Within PBEsol on HSE06 geometries, O on N's site next to O on N's site in wurtzite AlN in P63mc (charge -1, spin 1/2, about C1 symmetry, nucleus: N with 4 Al at 1.87 to 1.93 Å, 1.93 Å from the atom with the most spin) (remark: this charge is never the stable one) is found to have an isotropic part of the nitrogen-14 hyperfine tensor of 28.6 MHz, a nitrogen-14 anisotropic hyperfine parameter (A∥ − a)/2 of 1.61 MHz, a ¹⁴N quadrupole coupling constant e²qQ/h of 0.20 MHz and an atomic spin population (Voronoi partitioning) of 0.046 electrons.

the aqueous cleavage of the Si-C bond of Si(OH)-CH2 at a corner of the cage Si4(CH2)6, whose other corners bear H (a cluster model of SiC) by water (3 further explicit waters, in pure water, a second alternative to the lowest path found, direct path with no adduct) was studied in r²SCAN-D4/SMD//B3LYP-D4 (remark: this method missed its lab check), where its Gibbs energy of activation at 25 °C taken as the largest increase from the reactants or any preceding minimum equals 190.7 kJ/mol.